{"formula": "C12H14Ru", "sg": "P212121", "case": "at 4.5 GPa", "xc": "HSE06+D3(BJ)", "remark": "doubtful: the cell isn't fully relaxed", "lowest optical phonon frequency at Γ (imaginary shown as negative) [1/cm]": 52.71}
{"formula": "AuBe5-type Ni₅U", "case": "+3% biaxial strain in the (001) plane", "xc": "MACE-MPA-0 (machine-learned potential)", "lowest optical phonon frequency at Γ (imaginary shown as negative) [1/cm]": 57.36}
{"formula": "tetragonal NiTi₈", "sg": "I4/mmm, No. 139", "xc": "DFT-PBEsol", "lowest optical phonon frequency at Γ (imaginary shown as negative) [1/cm]": -87.86}
{"formula": "tetragonal HfInZr₄", "sg": "P4/mmm, No. 123", "xc": "PET-OMat-S (machine-learned potential)", "lowest optical phonon frequency at Γ (imaginary shown as negative) [1/cm]": 47.95}
{"formula": "Ba2SH2", "sg": "I4/mmm", "xc": "PET-MAD-S 1.6 (machine-learned potential)", "lowest optical phonon frequency at Γ (imaginary shown as negative) [1/cm]": 77.49}
{"formula": "rhombohedral H₆RaSn", "sg": "R-3, No. 148", "xc": "PET-MAD-S 1.6+D3(BJ) (machine-learned potential)", "lowest optical phonon frequency at Γ (imaginary shown as negative) [1/cm]": 100.7}
{"formula": "cubic NbRh₂", "sg": "Fd-3m, No. 227", "xc": "HSE12", "lowest optical phonon frequency at Γ (imaginary shown as negative) [1/cm]": -145.2}
{"formula": "NiPd2CuSn2", "sg": "Immm", "xc": "PET-OMat-S (machine-learned potential)", "lowest optical phonon frequency at Γ (imaginary shown as negative) [1/cm]": 60.88}
{"formula": "Cd4S3Te", "sg": "C2/m", "xc": "PET-OMat-S (machine-learned potential)", "lowest optical phonon frequency at Γ (imaginary shown as negative) [1/cm]": -36.32}
{"formula": "orthorhombic Fe₃Re₅", "sg": "Cmmm, No. 65", "xc": "MACE-MPA-0 (machine-learned potential)", "lowest optical phonon frequency at Γ (imaginary shown as negative) [1/cm]": 73.34}
{"formula": "tetragonal LiO₂Y", "sg": "P4/nmm, No. 129", "xc": "MACE-MPA-0+D3(BJ) (machine-learned potential)", "lowest optical phonon frequency at Γ (imaginary shown as negative) [1/cm]": -62.10}
{"formula": "orthorhombic Co₂CrRu₃", "sg": "Amm2, No. 38", "xc": "SevenNet-l3i5 (machine-learned potential)", "lowest optical phonon frequency at Γ (imaginary shown as negative) [1/cm]": 41.54}
{"formula": "C15 Ni₂Sc", "xc": "hybrid DFT (HSE06)", "lowest optical phonon frequency at Γ (imaginary shown as negative) [1/cm]": 97.29}
{"formula": "rhombohedral Al₈As₃Sb₅", "sg": "R3m, No. 160", "xc": "MACE-MPA-0 (machine-learned potential)", "lowest optical phonon frequency at Γ (imaginary shown as negative) [1/cm]": 26.45}
{"formula": "tetragonal AlH₅K₂", "sg": "P4/mmm, No. 123", "xc": "DFT-PBEsol", "lowest optical phonon frequency at Γ (imaginary shown as negative) [1/cm]": 102.7}
{"formula": "tetragonal CdHfMg₂", "sg": "P4/mmm, No. 123", "xc": "BEEF-vdW", "lowest optical phonon frequency at Γ (imaginary shown as negative) [1/cm]": 103.4}
{"formula": "orthorhombic F₅OTi₂", "sg": "Imm2, No. 44", "xc": "SevenNet-l3i5 (machine-learned potential)", "lowest optical phonon frequency at Γ (imaginary shown as negative) [1/cm]": 49.57}
{"formula": "monoclinic C₄MoW₂Zr", "sg": "C2/m, No. 12", "xc": "MACE-MPA-0 (machine-learned potential)", "lowest optical phonon frequency at Γ (imaginary shown as negative) [1/cm]": -63.75}
{"formula": "tetragonal Cd₂TiZn", "sg": "P4/mmm, No. 123", "xc": "hybrid DFT (HSE06)", "lowest optical phonon frequency at Γ (imaginary shown as negative) [1/cm]": 84.87}
{"formula": "orthorhombic AlCd₅Ir₆", "sg": "Immm, No. 71", "xc": "DFT-PBEsol", "lowest optical phonon frequency at Γ (imaginary shown as negative) [1/cm]": 29.65}
{"formula": "tetragonal CoIn₆La", "sg": "P4/mmm, No. 123", "xc": "hybrid DFT (HSE06)", "lowest optical phonon frequency at Γ (imaginary shown as negative) [1/cm]": 19.72}
{"formula": "MgMn2SnO6", "sg": "R3", "xc": "MACE-MPA-0 (machine-learned potential)", "lowest optical phonon frequency at Γ (imaginary shown as negative) [1/cm]": 147.4}
{"formula": "monoclinic C₂H₉N₄O₄As", "sg": "Cc, No. 9", "xc": "r2SCAN+D3(BJ)", "lowest optical phonon frequency at Γ (imaginary shown as negative) [1/cm]": 34.05}
{"formula": "tetragonal Co₄Sc₃V", "sg": "P4/mmm, No. 123", "xc": "SevenNet-0 (machine-learned potential)", "lowest optical phonon frequency at Γ (imaginary shown as negative) [1/cm]": 57.25}